Relaxed structures from a DFT study of Mg on Zn's site in Zn2SnO4 (P4122)

They can include metastable forms and reference structures, such as a clean host or a free molecule. Learned potentials proposed many of the starting structures, and made any amorphous part.

A periodic cell (MgO64Sn16Zn31, charge +1, net moment 1 μB), relaxed in HSE06 with forces of up to 0.21 eV/Å left:
112
Lattice="6.133 6.133 -8.6148 6.133 -6.133 -8.6148 -6.133 6.133 -8.6148" pbc="T T T"
Zn 4.758 6.135 -23.702
O 4.553 3.212 -21.634
O 4.568 6.069 -21.597
Sn 3.075 4.708 -21.546
Zn 6.139 4.75 -21.539
O 7.721 3.201 -21.446
Zn 4.585 7.679 -20.453
O 2.942 4.563 -19.48
Sn 7.585 3.068 -19.385
O 6.216 4.56 -19.437
O 2.95 1.599 -19.289
O 6.218 1.574 -19.329
O 9.082 1.587 -19.291
O 2.93 7.754 -19.293
Zn 4.599 4.598 -18.314
O 7.712 0.071 -17.281
O 1.559 2.9 -17.334
O 7.731 2.93 -17.323
O 1.574 6.199 -17.292
O 1.573 9.063 -17.324
O 4.557 0.081 -17.18
O 10.721 0.096 -17.193
Zn 6.148 1.389 -17.225
Sn 9.204 1.436 -17.231
Sn 3.094 1.467 -17.231
O 4.558 6.213 -17.178
Sn 3.062 7.577 -17.236
O 4.554 2.951 -17.138
Zn 1.549 4.576 -16.155
Zn 7.675 4.578 -16.161
Zn 1.553 10.684 -16.151
O -0.064 1.577 -15.152
O 3.191 1.581 -15.182
O 9.339 1.594 -15.17
O 3.201 7.718 -15.176
Zn 4.75 0.001 -15.074
O 6.058 1.579 -15.126
Sn -1.442 3.066 -15.069
Sn 4.688 3.067 -15.075
Zn -1.388 6.136 -15.074
Zn 4.738 6.133 -15.078
O -0.078 7.705 -15.124
Sn -1.442 9.202 -15.08
O 3.198 -1.582 -14.99
O 9.34 -1.579 -14.987
O 3.198 4.542 -14.985
O -0.08 4.56 -15.025
O 6.063 4.563 -15.001
O -0.068 10.697 -15.04
Zn 1.543 1.554 -13.993
Zn 7.687 1.555 -14.002
Zn 1.553 7.689 -14.001
O 4.551 -2.939 -13.017
O 4.56 -0.078 -12.977
O -1.592 3.203 -13.003
O 4.536 3.194 -13.014
O 4.553 6.049 -12.973
O -1.593 6.059 -12.966
Sn 3.066 -1.444 -12.925
Zn 6.133 -1.384 -12.927
O 1.576 -0.073 -12.875
O 7.707 -0.067 -12.867
Sn -3.06 4.675 -12.926
Sn 3.049 4.686 -12.924
Zn 6.097 4.718 -12.903
Zn -0.002 4.756 -12.921
O 1.567 6.063 -12.872
O 7.729 -2.926 -12.832
O 1.572 3.201 -12.828
O 7.714 3.22 -12.818
Zn -1.526 7.699 -11.854
Zn 4.561 7.672 -11.872
Zn 4.558 1.542 -11.843
O 2.937 -1.585 -10.864
O 2.919 4.551 -10.862
Sn 7.612 -3.05 -10.782
O 6.205 -1.608 -10.82
Zn 1.389 0.002 -10.77
Zn 7.506 -0.006 -10.771
Sn 1.434 3.065 -10.765
Sn 7.541 3.052 -10.761
O -3.254 4.623 -10.845
O 0.061 4.561 -10.819
O 6.197 4.559 -10.814
Zn 1.387 6.13 -10.767
O 6.253 -4.611 -10.728
O 0.071 1.57 -10.715
O 2.922 1.583 -10.672
O 6.191 1.556 -10.718
Zn 4.572 -1.557 -9.687
Zn -1.533 4.586 -9.669
Zn 4.563 4.587 -9.68
O 1.569 0.071 -8.662
O 1.578 2.929 -8.704
O -4.577 6.212 -8.726
Mg 6.129 -4.696 -8.609
O 4.551 0.066 -8.559
Zn 0.001 1.382 -8.615
Sn 3.06 1.44 -8.613
Zn 6.124 1.369 -8.607
O 4.586 -3.224 -8.527
O -1.593 2.938 -8.524
O 4.542 2.928 -8.521
Zn 1.554 4.576 -7.539
O -0.076 1.57 -6.503
O 3.196 1.582 -6.547
Sn -1.445 3.067 -6.464
O 3.186 -1.58 -6.357
O -0.075 4.558 -6.413
Zn 1.55 1.598 -5.402
O 1.553 -0.045 -4.184
Zn 1.433 -0.016 -2.143

A periodic cell (MgO64Sn16Zn31, charge +2), relaxed in HSE06:
112
Lattice="6.133 6.133 -8.6148 6.133 -6.133 -8.6148 -6.133 6.133 -8.6148" pbc="T T T"
O 6.02 4.645 -23.69
Zn 4.774 6.216 -23.479
O 4.543 3.226 -21.64
O 7.687 3.224 -21.454
Sn 3.081 4.709 -21.545
Zn 6.147 4.748 -21.525
O 4.569 6.075 -21.512
O 3.009 4.61 -19.465
Sn 7.517 3.1 -19.392
O 6.2 4.602 -19.427
O 2.84 1.558 -19.282
O 6.163 1.589 -19.316
O 8.961 1.624 -19.33
Sn 1.617 3.187 -19.324
O 2.941 7.697 -19.277
Zn 4.636 4.614 -18.249
O 7.831 0.087 -17.292
Sn 9.216 1.544 -17.297
O 1.568 2.906 -17.322
O 7.723 2.962 -17.326
O 1.57 6.199 -17.296
O 1.584 9.062 -17.332
O 1.56 0.108 -17.249
O 4.6 0.051 -17.18
Sn 3.115 1.397 -17.211
Zn 6.171 1.36 -17.224
Zn 0.003 7.529 -17.228
Sn 3.063 7.574 -17.211
O 4.534 2.92 -17.145
O 4.568 6.223 -17.148
Mg 0.128 1.534 -17.047
Zn 1.544 4.625 -16.123
O 9.416 1.513 -15.238
O 3.217 1.565 -15.166
O 3.196 7.723 -15.158
O -0.076 1.598 -15.094
O 6.081 1.56 -15.148
Sn 4.702 3.054 -15.081
Zn 4.758 6.131 -15.079
Zn -1.392 6.17 -15.069
O -0.082 7.748 -15.138
Sn -1.441 9.243 -15.098
O 3.212 -1.589 -14.974
O 9.363 -1.516 -14.991
Zn 4.774 -0.017 -15.05
Sn -1.456 3.108 -15.044
O 3.192 4.517 -15.009
O -0.086 4.585 -15.02
O 6.06 4.55 -15.023
Zn 7.692 1.532 -14.013
Zn 1.587 1.553 -13.964
Zn 1.539 7.698 -14.008
O 4.543 -2.963 -12.999
O 4.583 -0.107 -12.954
O -1.6 3.215 -13.003
O 4.535 3.183 -13.029
Sn 3.038 4.666 -12.964
O 4.538 6.024 -13.008
O -1.597 6.075 -12.976
Sn 3.068 -1.447 -12.916
Zn 6.137 -1.432 -12.909
O 1.58 -0.075 -12.869
O 7.705 -0.092 -12.862
O 7.752 3.172 -12.851
Zn 6.129 4.727 -12.937
Zn -0.014 4.767 -12.909
O 1.569 6.066 -12.886
O 7.735 -2.954 -12.755
O 1.562 3.2 -12.834
Zn 4.351 7.633 -11.953
Zn 4.574 1.538 -11.858
Zn -1.551 7.694 -11.874
Zn -1.538 1.59 -11.798
O 2.929 -1.59 -10.858
O 2.926 4.549 -10.9
O 6.242 4.488 -10.873
O 6.222 -1.674 -10.79
Zn 1.406 0.025 -10.765
Zn 7.507 0.021 -10.775
Sn 7.605 3.016 -10.791
Sn 1.441 3.078 -10.768
O -3.2 4.536 -10.848
O 0.081 4.579 -10.818
Zn 1.373 6.151 -10.788
O 0.084 1.588 -10.702
O 2.937 1.603 -10.674
O 6.203 1.551 -10.723
Zn 4.594 4.418 -9.876
Zn 4.561 -1.527 -9.679
Zn -1.538 4.551 -9.689
O 4.823 6.458 -9.288
O 1.575 0.094 -8.661
O 1.593 2.955 -8.709
O 4.558 0.094 -8.558
Zn 0.007 1.407 -8.604
Sn 3.062 1.46 -8.612
O 4.601 -3.194 -8.497
O -1.584 2.924 -8.513
O 4.537 2.97 -8.538
Zn 1.542 -1.52 -7.538
Zn -4.567 4.57 -7.536
Zn 1.562 4.59 -7.542
O 3.203 1.628 -6.552
O -0.065 1.574 -6.492
Sn -1.436 3.061 -6.458
O 3.18 -1.583 -6.354
O -0.052 4.545 -6.392
Zn 1.556 1.539 -5.374
Sn 3.045 -1.424 -4.292
O 1.541 -0.052 -4.182
Zn 1.394 -0.099 -2.065
O -0.539 1.054 -1.712

A periodic cell (MgO64Sn16Zn31, charge +2), relaxed in DD-RSH-CAM:
112
Lattice="6.133 6.133 -8.6148 6.133 -6.133 -8.6148 -6.133 6.133 -8.6148" pbc="T T T"
O 6.008 4.634 -23.681
Zn 4.769 6.216 -23.471
O 4.536 3.225 -21.651
Sn 3.084 4.703 -21.547
Zn 6.149 4.735 -21.521
O 4.566 6.059 -21.512
O 7.697 3.223 -21.442
O 3.014 4.609 -19.477
Sn 7.528 3.1 -19.393
O 6.218 4.595 -19.425
O 2.832 1.568 -19.271
O 6.18 1.596 -19.317
O 8.96 1.629 -19.32
Sn 1.632 3.2 -19.322
O 2.941 7.707 -19.267
Zn 4.643 4.625 -18.25
O 7.833 0.105 -17.292
Sn 9.213 1.552 -17.299
O 1.567 2.903 -17.336
O 7.728 2.962 -17.339
O 1.579 6.218 -17.292
O 1.593 9.062 -17.342
O 1.564 0.122 -17.249
O 4.589 0.07 -17.183
Sn 3.108 1.407 -17.211
Zn 6.166 1.374 -17.226
Zn 0.005 7.54 -17.228
Sn 3.065 7.584 -17.211
Mg 0.126 1.538 -17.051
O 4.521 2.92 -17.135
O 4.563 6.242 -17.149
Zn 1.539 4.632 -16.122
O 9.421 1.519 -15.253
O 3.216 1.574 -15.178
O 3.198 7.731 -15.168
Zn 4.761 -0.017 -15.051
O -0.088 1.601 -15.104
O 6.062 1.567 -15.147
Sn -1.461 3.105 -15.051
Sn 4.692 3.056 -15.083
Zn 4.747 6.131 -15.079
Zn -1.402 6.169 -15.071
O -0.098 7.753 -15.136
Sn -1.449 9.241 -15.098
O 3.213 -1.596 -14.962
O 9.362 -1.527 -14.98
O 3.19 4.51 -14.998
O 6.043 4.544 -15.027
O -0.102 4.578 -15.022
Zn 1.581 1.547 -13.965
Zn 7.683 1.527 -14.012
Zn 1.533 7.691 -14.009
O 4.532 -2.965 -13.008
O 4.576 -0.123 -12.953
O -1.606 3.213 -13.019
O 4.529 3.184 -13.041
Sn 3.038 4.656 -12.963
O 4.53 6.008 -13.008
O -1.602 6.055 -12.976
Sn 3.068 -1.456 -12.915
Zn 6.137 -1.438 -12.91
O 1.587 -0.091 -12.869
O 7.714 -0.107 -12.863
Zn 6.129 4.717 -12.939
Zn -0.014 4.752 -12.911
O 1.576 6.047 -12.886
O 1.57 3.199 -12.824
O 7.759 3.172 -12.839
O 7.745 -2.948 -12.743
Zn 4.58 1.532 -11.859
Zn 4.345 7.621 -11.949
Zn -1.542 7.686 -11.878
Zn -1.532 1.583 -11.797
O 2.93 -1.597 -10.868
O -3.2 4.527 -10.86
O 2.927 4.538 -10.911
O 6.256 4.483 -10.871
O 6.244 -1.671 -10.789
Zn 1.417 0.024 -10.764
Zn 7.525 0.028 -10.775
Sn 7.613 3.019 -10.79
Sn 1.45 3.077 -10.768
O 0.097 4.57 -10.818
Zn 1.382 6.149 -10.788
O 0.101 1.594 -10.702
O 2.938 1.61 -10.663
O 6.221 1.56 -10.725
Zn 4.6 4.427 -9.878
Zn 4.569 -1.521 -9.68
Zn -1.532 4.558 -9.687
O 4.814 6.474 -9.283
O 1.583 0.112 -8.659
O 1.601 2.955 -8.72
O 4.553 0.112 -8.56
Zn 0.008 1.419 -8.602
Sn 3.063 1.47 -8.613
O 4.589 -3.194 -8.491
O -1.591 2.925 -8.499
O 4.532 2.97 -8.528
Zn 1.539 -1.514 -7.539
Zn -4.574 4.576 -7.532
Zn 1.557 4.595 -7.543
O 3.204 1.635 -6.563
O -0.082 1.582 -6.489
Sn -1.445 3.062 -6.455
O -0.069 4.54 -6.391
O 3.182 -1.593 -6.345
Zn 1.552 1.534 -5.375
Sn 3.047 -1.435 -4.294
O 1.548 -0.072 -4.189
Zn 1.406 -0.108 -2.064
O -0.547 1.049 -1.694

A periodic cell (MgO64Sn16Zn31), relaxed in DD-RSH-CAM with forces of up to 0.17 eV/Å left:
112
Lattice="6.133 6.133 -8.6148 6.133 -6.133 -8.6148 -6.133 6.133 -8.6148" pbc="T T T"
Zn 4.741 6.135 -23.699
O 4.539 3.202 -21.643
O 4.554 6.044 -21.589
Zn 6.133 4.736 -21.539
O 7.727 3.203 -21.433
Zn 4.583 7.681 -20.461
O 2.93 4.537 -19.491
Sn 7.587 3.067 -19.384
O 6.226 4.554 -19.431
O 2.929 1.596 -19.278
O 6.225 1.58 -19.334
O 9.063 1.595 -19.279
O 2.93 7.727 -19.278
Zn 4.584 4.585 -18.308
O 1.552 0.11 -17.274
O 7.717 0.094 -17.279
O 1.566 2.918 -17.33
O 7.734 2.931 -17.335
O 1.579 6.225 -17.28
O 1.595 9.068 -17.337
O 4.547 0.093 -17.184
O 10.711 0.109 -17.189
Sn 3.057 1.449 -17.229
Zn 6.132 1.397 -17.231
Sn 9.209 1.45 -17.233
O 4.553 6.225 -17.184
Sn 3.066 7.585 -17.229
O 4.529 2.931 -17.126
Zn 1.544 4.583 -16.156
O 3.201 1.595 -15.183
O 9.334 1.595 -15.184
O 3.202 7.727 -15.182
Zn 4.732 0 -15.078
O -0.086 1.582 -15.144
O 6.039 1.58 -15.128
Sn -1.451 3.064 -15.079
Sn 4.678 3.067 -15.077
Zn -1.399 6.134 -15.077
Zn 4.733 6.134 -15.078
O -0.093 7.712 -15.126
Sn -1.452 9.201 -15.076
O 3.201 -1.592 -14.975
O 9.336 -1.589 -14.974
O 3.198 4.539 -14.972
O -0.095 4.555 -15.027
O 6.038 4.554 -15.031
O -0.092 10.686 -15.028
Zn 1.541 1.548 -14.003
Zn 7.679 1.55 -14.002
Zn 1.548 7.682 -14
O 4.539 -2.931 -13.029
O 4.553 -0.09 -12.973
O -1.595 3.201 -13.03
O 4.536 3.202 -13.028
O -1.582 6.043 -12.971
O 4.553 6.042 -12.973
Sn 9.201 -1.451 -12.925
Sn 3.066 -1.45 -12.926
Zn 6.132 -1.394 -12.926
O 1.578 -0.091 -12.875
O 7.713 -0.091 -12.877
Zn -0.001 4.738 -12.923
Sn 3.066 4.683 -12.922
Zn 6.131 4.734 -12.924
O 1.578 6.042 -12.875
O 7.725 -2.932 -12.818
O 1.592 3.202 -12.818
O 7.725 3.203 -12.818
Zn 4.583 1.548 -11.847
Zn -1.549 7.683 -11.845
O 2.932 -1.594 -10.877
O -3.207 4.542 -10.873
O 2.93 4.541 -10.873
Sn 7.582 -3.066 -10.769
O 6.225 -1.578 -10.822
Zn 1.398 0.001 -10.769
Zn 7.53 0 -10.77
Sn 1.452 3.067 -10.769
Sn 7.581 3.065 -10.77
O 0.091 4.555 -10.818
O 6.223 4.553 -10.819
Zn 1.399 6.133 -10.77
O 6.218 -4.55 -10.703
O 0.091 1.58 -10.722
O 2.93 1.594 -10.665
O 6.224 1.578 -10.721
Zn 4.586 -1.549 -9.692
Zn -1.549 4.586 -9.694
Zn 4.585 4.596 -9.686
O 1.578 0.092 -8.664
O 1.593 2.933 -8.72
Mg 6.131 -4.692 -8.616
O 4.552 0.092 -8.567
Zn -0.001 1.398 -8.617
Zn 6.132 1.398 -8.616
Sn 3.065 1.453 -8.617
O 4.565 -3.212 -8.518
O -1.594 2.933 -8.513
O 4.537 2.934 -8.51
Zn 1.547 -1.548 -7.54
Zn -4.588 4.597 -7.547
Zn 1.547 4.586 -7.54
O 3.201 1.595 -6.568
O -0.094 1.581 -6.511
Sn -1.454 3.068 -6.464
O 3.202 -1.597 -6.358
O -0.093 4.555 -6.416
Zn 1.547 1.548 -5.388
Sn 3.064 -1.45 -4.308
O 1.576 -0.089 -4.258
Zn -1.543 1.548 -3.229
Zn 1.387 0.002 -2.148

A periodic cell (MgO64Sn16Zn31, charge +1, net moment 1 μB), relaxed in DD-RSH-CAM with forces of up to 0.16 eV/Å left:
112
Lattice="6.133 6.133 -8.6148 6.133 -6.133 -8.6148 -6.133 6.133 -8.6148" pbc="T T T"
Zn 4.731 6.132 -23.687
O 4.535 3.207 -21.642
O 4.557 6.051 -21.593
Zn 6.133 4.738 -21.539
O 7.729 3.198 -21.434
O 2.972 4.564 -19.487
Sn 1.537 3.129 -19.373
Sn 7.577 3.074 -19.384
O 6.229 4.562 -19.433
O 2.88 1.569 -19.277
O 6.213 1.587 -19.329
O 9.045 1.588 -19.288
O 2.926 7.718 -19.283
Zn 4.618 4.604 -18.29
O 1.553 0.116 -17.294
O 7.721 0.09 -17.283
O 1.543 2.894 -17.347
O 7.744 2.928 -17.339
O 1.577 6.216 -17.287
O 1.593 9.066 -17.341
O 4.545 0.093 -17.187
O 10.726 0.116 -17.188
Zn 6.14 1.391 -17.227
Sn 9.211 1.442 -17.236
Sn 3.071 1.455 -17.205
O 4.556 6.232 -17.173
Sn 3.062 7.582 -17.232
Mg 0.019 1.414 -17.123
O 4.52 2.937 -17.127
Zn 7.675 4.586 -16.164
Zn 1.543 10.712 -16.154
Zn 1.538 4.593 -16.144
O 3.199 1.595 -15.172
O 9.336 1.599 -15.187
O 3.198 7.732 -15.184
Zn 4.741 0.001 -15.068
O -0.088 1.582 -15.12
O 6.041 1.581 -15.133
Sn -1.456 3.067 -15.073
Sn 4.686 3.071 -15.073
Zn -1.402 6.135 -15.08
Zn 4.742 6.133 -15.088
O -0.097 7.711 -15.129
Sn -1.453 9.2 -15.079
O 3.198 -1.583 -14.98
O 9.337 -1.587 -14.978
O 3.193 4.529 -14.976
O -0.1 4.552 -15.028
O 6.045 4.558 -15.021
O -0.093 10.688 -15.03
Zn 1.542 1.55 -13.98
Zn 7.678 1.55 -14.004
Zn 1.534 7.682 -14.011
O 4.526 -2.927 -13.043
O 4.556 -0.098 -12.969
O -1.598 3.205 -13.028
O 4.544 3.207 -13.026
O -1.59 6.04 -12.969
O 4.543 6.03 -12.989
Sn 3.058 -1.444 -12.926
Zn 6.133 -1.402 -12.925
Sn 9.208 -1.435 -12.938
O 1.576 -0.09 -12.871
O 7.71 -0.092 -12.869
Zn -0.002 4.738 -12.92
Sn 3.053 4.667 -12.926
Zn 6.134 4.743 -12.907
O 1.583 6.046 -12.877
O 7.739 -2.931 -12.794
O 1.586 3.2 -12.817
O 7.722 3.21 -12.816
Zn 4.38 7.678 -11.991
Zn 4.571 1.546 -11.85
Zn -1.534 7.683 -11.865
Zn -1.54 1.551 -11.843
O 2.937 -1.602 -10.876
O -3.175 4.512 -10.875
O 2.942 4.54 -10.876
O 6.234 -1.613 -10.809
Zn 1.4 0.009 -10.768
Zn 7.523 0.018 -10.777
Sn 7.577 3.042 -10.773
Sn 1.458 3.07 -10.767
O 0.097 4.557 -10.82
O 6.262 4.587 -10.799
Zn 1.389 6.132 -10.772
O 6.083 -4.454 -10.748
O 0.093 1.587 -10.718
O 2.929 1.593 -10.663
O 6.211 1.576 -10.723
Zn -4.552 6.016 -10.7
Zn 4.576 -1.547 -9.685
Zn -1.519 4.573 -9.682
Zn 4.593 4.597 -9.684
O 1.578 0.092 -8.665
O 1.593 2.932 -8.719
O 4.551 0.088 -8.567
Zn 0.006 1.403 -8.614
Zn 6.128 1.395 -8.614
Sn 3.065 1.451 -8.614
O 4.593 -3.239 -8.529
O -1.593 2.927 -8.515
O 4.538 2.933 -8.512
Zn 1.547 4.583 -7.543
O 3.199 1.594 -6.563
O -0.093 1.585 -6.498
Sn -1.453 3.073 -6.476
O 3.196 -1.592 -6.363
O -0.091 4.555 -6.411
Zn 1.549 1.548 -5.381
Sn 3.063 -1.457 -4.321
O 1.578 -0.068 -4.191

A periodic cell (MgO64Sn16Zn31, charge +1, net moment 1 μB), relaxed in HSE06 with forces of up to 0.17 eV/Å left:
112
Lattice="6.133 6.133 -8.6148 6.133 -6.133 -8.6148 -6.133 6.133 -8.6148" pbc="T T T"
Zn 4.745 6.133 -23.693
O 4.544 3.205 -21.632
O 4.565 6.069 -21.594
Zn 6.135 4.749 -21.541
O 7.721 3.199 -21.444
O 2.968 4.572 -19.481
Sn 1.531 3.119 -19.376
Sn 7.575 3.07 -19.384
O 6.214 4.565 -19.436
O 2.896 1.561 -19.291
O 6.2 1.577 -19.33
O 9.061 1.579 -19.295
O 2.923 7.723 -19.293
Zn 4.611 4.593 -18.293
O 1.543 0.099 -17.302
O 7.708 0.07 -17.283
O 1.551 2.902 -17.334
O 7.732 2.928 -17.326
O 1.568 6.199 -17.295
O 1.581 9.068 -17.332
O 4.553 0.077 -17.181
O 10.725 0.097 -17.189
Mg 0.01 1.42 -17.163
Sn 3.071 1.445 -17.206
Zn 6.139 1.381 -17.226
Sn 9.202 1.432 -17.231
O 4.561 6.214 -17.177
Sn 3.063 7.575 -17.233
O 4.533 2.935 -17.135
Zn 7.679 4.58 -16.163
Zn 1.55 10.708 -16.157
Zn 1.548 4.584 -16.149
O 3.2 1.588 -15.162
O 9.334 1.591 -15.173
O 3.197 7.722 -15.176
Zn 4.751 0 -15.066
O -0.071 1.577 -15.127
O 6.058 1.575 -15.129
Sn -1.447 3.065 -15.069
Sn 4.694 3.073 -15.069
Zn -1.388 6.136 -15.081
Zn 4.747 6.134 -15.088
O -0.078 7.705 -15.129
Sn -1.445 9.199 -15.081
O 3.198 -1.58 -14.988
O 9.336 -1.581 -14.989
O 3.196 4.541 -14.986
O -0.082 4.559 -15.028
O 6.062 4.566 -15.019
O -0.075 10.694 -15.032
Zn 1.545 1.555 -13.984
Zn 7.684 1.553 -13.999
Zn 1.548 7.688 -14.006
O 4.546 -2.936 -13.024
O 4.566 -0.083 -12.967
O -1.596 3.206 -13.012
O 4.549 3.207 -13.012
O -1.586 6.057 -12.972
O 4.556 6.053 -12.983
Sn 3.063 -1.44 -12.924
Zn 6.132 -1.397 -12.928
Sn 9.21 -1.426 -12.939
O 1.572 -0.074 -12.871
O 7.7 -0.078 -12.863
Zn -0.002 4.75 -12.922
Sn 3.056 4.683 -12.927
Zn 6.127 4.754 -12.911
O 1.572 6.062 -12.875
O 7.73 -2.934 -12.809
O 1.577 3.203 -12.827
O 7.712 3.212 -12.826
Zn 4.562 1.551 -11.85
Zn -1.536 7.688 -11.865
Zn 4.467 7.679 -11.931
Zn -1.55 1.555 -11.841
O 2.937 -1.594 -10.864
O 2.935 4.546 -10.866
O -3.202 4.555 -10.859
O 6.209 -1.626 -10.811
Zn 1.388 0.007 -10.77
Zn 7.511 0.012 -10.777
Sn 1.444 3.068 -10.765
Sn 7.561 3.054 -10.774
O 0.075 4.565 -10.821
O 6.228 4.6 -10.806
Zn 1.383 6.133 -10.772
O 6.139 -4.514 -10.705
O 0.072 1.578 -10.719
O 2.926 1.584 -10.675
O 6.194 1.571 -10.722
Zn -4.607 6.056 -10.724
Zn 4.564 -1.557 -9.68
Zn -1.533 4.576 -9.683
Zn 4.574 4.592 -9.682
O 1.569 0.074 -8.666
O 1.583 2.931 -8.708
O 4.557 0.07 -8.567
Zn 0.003 1.392 -8.617
Sn 3.063 1.442 -8.616
Zn 6.126 1.384 -8.613
O 4.592 -3.236 -8.537
O -1.589 2.932 -8.528
O 4.546 2.933 -8.525
Zn 1.551 4.575 -7.542
O 3.2 1.585 -6.555
O -0.077 1.576 -6.504
Sn -1.449 3.068 -6.474
O 3.195 -1.586 -6.371
O -0.076 4.558 -6.41
Zn 1.553 1.563 -5.392
Sn 3.059 -1.447 -4.321
O 1.564 -0.045 -4.201
